Calculated properties

- the gas-phase dissociative ionization e⁻ + SiCl(OH)3 → Si(OH)3⁺ + Cl + 2 e⁻: B2GP-PLYP-D3(BJ)//ωB97X-D3(BJ) (remark: not checked against measurements) thermodynamic threshold (T = 0 K) 11.68 eV
- diffusion of the Al vacancy along the Σ11 (113)[1-10] symmetric tilt grain boundary in L12 Al3Sc: PBEsol (remark: not checked against measurements) point-defect segregation energy from bulk Al3Sc (negative if exothermic) 0.04 eV
- Eu-doped polar orthorhombic Hf0.5Zr0.5O2 (Pca2₁) with Eu on 6.25% of cation sites and charge-compensating vacancies on 1.56% of O sites, stress-free, one quasi-random Hf15Zr15Eu2O63 cell, single domain, axis 1 the long one and 3 along the polarization as counted from fluorite: LDA (remark: not checked against measurements) piezoelectric charge constant d33 -3.4 pm/V, piezoelectric charge constant d31 -0.2 pm/V, piezoelectric charge constant d32 -2.8 pm/V, piezoelectric charge constant d15 -1.4 pm/V, piezoelectric charge constant d24 8.5 pm/V, effective piezoelectric coefficient d33,f of a clamped film along c -4.50 pm/V
- amorphous In-Ga-Zn oxide (In:Ga:Zn = 3:1:1), O atom (bonded to 1 In and 3 Zn; 2.66 Å from the defect) at an O vacancy holding one H (charge +1; as H on metal; the missing O was bonded to 1 In and 3 Zn; nearest metals In at 2.0 Å, Zn at 2.1 Å, Zn at 2.2 Å, Zn at 2.7 Å and Zn at 3.2 Å): HSE06 on r2SCAN geometries (remark: such values missed their lab check; a learned potential made the glass) oxygen-17 quadrupolar coupling C_Q 1.89 MHz
- bare Si(100), with buckled dimers (p(2×2)), surface Si atom (bonded to 3 Si, and to O of the adsorbate; 0.4 Å below the adsorbate-free surface's top heavy atom) beside intact adsorbed Mo(CO)6, coverage 0.85 per nm²: r2SCAN on r2SCAN+rVV10 geometries (remark: at best metastable, as a reacted form is lower) net Bader charge of the silicon atom in the ground state 0.15 e, Si Bader charge (core-hole state, incl. hole charge) -0.60 e
- the gas-phase dissociative electron attachment e⁻ + InS → In⁻ + S: ωB97M-V//ωB97X-D3(BJ) (remark: not checked against measurements; an atom's spin-orbit lowering may be too small) thermodynamic threshold (T = 0 K) 2.77 eV
- initially bare Si0.5Ge0.5(100), with buckled dimers (p(2×2)), after adsorbing 0.8 HF per nm², 1.23 nm² cell: r2SCAN+rVV10 (remark: one random arrangement of the alloy) avg. Bader partial charge, added H on 1 Ge -0.29 e, average H–Ge distance for added H with 1 bonded Ge neighbours 1.535 Å
- gas-phase dissociation TiCl2(NEtMe) → TiCl(NEtMe) + Cl: r2SCAN-D4//ωB97X-D3(BJ) (remark: not checked against measurements) bond dissociation energy D_0 4.97 eV
- a free-standing (111) film of 3 cation layers cut from polar orthorhombic (Pca21) HfO2, polar axis c, with 1 × (OH⁻ added on the positive face and H⁺ added on the negative face) per 45 Å² cell: one-shot HSE06 on r2SCAN+rVV10 orbitals and geometries (remark: not checked against measurements; sensitive to the arrangement of H; the k-mesh can miss a band edge) electron affinity of the P+ face measured from the bulk E_C 1.55 eV, depth of the bulk conduction band minimum below the vacuum level of the negative polar face 1.17 eV
- rutile-type TiO2 with 1 Ge substituted for Ti per 8 formula units, (110) film at 0% biaxial strain, space group C2/m, the ideal rutile cell's axes a ≤ b: LDA (remark: the same calculation in PBEsol on the r2SCAN+rVV10 structure missed its lab check; for one orientation of the dopants) ion-clamped dielectric constant in the a direction 6.93, high-frequency dielectric constant along b 6.93, ε_∞ (E ∥ c) 8.23
- gas-phase ligand exchange Ir(CH2CHCHCH2)Cp + AlH3 → IrH(CH2CHCHCH2) + AlH2Cp: transition-state theory with Eckart tunneling on PW6B95-D3(BJ)//ωB97X-D3(BJ) (remark: not checked against measurements; in ωB97M-V at 300 °C it's limited by the products' separation, so only an upper bound; one step's saddle wasn't found in DFT) log10 rate constant (cm3 molecule-1 s-1, 100 °C, high-P limit) -28.4, log10 rate constant (cm3 molecule-1 s-1, 200 °C, high-P limit) -23.8, log10 rate constant (cm3 molecule-1 s-1, 300 °C, high-P limit) -20.8, log10 rate constant (cm3 molecule-1 s-1, 400 °C, high-P limit) -18.6
- Ag(100) surface carrying 12.0 adsorbed bromine atoms per nm², with no termination before adsorption, removal of one surface atom as AgBr(g), 1.33 nm² cell: rev-vdW-DF2//r2SCAN+rVV10 (remark: not checked against measurements; a rebuilt layer, which a real surface needn't reach; an upper bound) energy of removal at the most favourable site found, using surface ligands where any are needed 2.11 eV